Calculated properties

RuCoPdSi6 (I4mm), +2.4% biaxial strain parallel to (110) by PET-OMat-S (machine-learned potential) -> strain energy 7.750 meV per atom, average of the two in-plane principal stresses (tension taken as positive) 3.742 GPa
Hf2PtNiGe2 (P-4m2), +1% biaxial strain in the (001) plane by PET-MAD-S 1.6 (machine-learned potential) -> strain energy 2.238 meV per atom, average of the two in-plane principal stresses (tension taken as positive) 1.996 GPa
InGaSSe (P-6m2), +2% biaxial strain in the (0001) plane by PBE+D3(BJ) -> strain energy 5.629 meV per atom, average of the two in-plane principal stresses (tension taken as positive) 1.819 GPa
LuGaPAs (Pmm2), +0.8% biaxial strain parallel to (010) by GGA-PBE -> strain energy 1.137 meV per atom, average of the two in-plane principal stresses (tension taken as positive) 0.838 GPa
ZnSiN2 (R3m), +1.2% biaxial strain in the (0001) plane by PET-OMat-S+D3(BJ) (machine-learned potential) -> strain energy 3.428 meV per atom, average of the two in-plane principal stresses (tension taken as positive) 4.362 GPa
GaAl4As5 (R3m), +2.4% uniaxial strain along [0001], other dimensions held by PET-OMat-S (machine-learned potential) -> strain energy 5.628 meV per atom, applied uniaxial stress (σ > 0 for tension) 3.111 GPa
NbWO4 (Cmmm), uniaxial strain ∥ [100]: -1.6% by GGA-PBEsol -> strain energy 5.434 meV per atom, applied uniaxial stress (σ > 0 for tension) -9.840 GPa
Pt3CoSi4 (P21/m), +2% biaxial strain parallel to (010) by PET-OMAD-S (machine-learned potential) -> strain energy 6.590 meV per atom, average of the two in-plane principal stresses (tension taken as positive) 3.720 GPa
In6P5As (Pm), +1% biaxial strain parallel to (001) by GGA-PBEsol -> strain energy 2.107 meV per atom, average of the two in-plane principal stresses (tension taken as positive) 1.308 GPa
ordered W0.5Mo0.5SSe (P3m1), (0001) biaxial strain, ε∥ = +2.4%, ε⊥ = 0 by PBE+D3(BJ) -> strain energy 16.61 meV per atom, average of the two in-plane principal stresses (tension taken as positive) 5.693 GPa
ZnGeCSe (I212121), +3% biaxial strain parallel to (100) by SevenNet-l3i5 (machine-learned potential) -> strain energy 10.08 meV per atom, average of the two in-plane principal stresses (tension taken as positive) 3.010 GPa
PdAu3 (I4/mmm), +1.5% uniaxial strain along [001] by PET-OMat-S (machine-learned potential) -> strain energy 0.421 meV per atom, applied uniaxial stress (σ > 0 for tension) 0.534 GPa
iron palladium (R-3m), -2% biaxial strain parallel to (10-10) by PET-OMat-S (machine-learned potential) -> strain energy 9.456 meV per atom, average of the two in-plane principal stresses (tension taken as positive) -5.623 GPa
tin carbide (P63mc), +2% biaxial strain parallel to (0001) by r²SCAN (remark: doubtful) -> strain energy 12.71 meV per atom
MgLiSn (F-43m), uniaxial strain ∥ [111]: +3% by PET-OMAD-S (machine-learned potential) -> strain energy 1.667 meV per atom, applied uniaxial stress (σ > 0 for tension) 0.813 GPa
Li2PtF6 (P42/mnm), +1% biaxial strain in the (001) plane by GGA-PBEsol -> strain energy 0.168 meV per atom, average of the two in-plane principal stresses (tension taken as positive) 1.004 GPa